Calculations on Sr2PbMgNb2O9 (P-3m1) with r2SCAN+rVV10 yield a formation energy per atom of -2.96 eV atom⁻¹.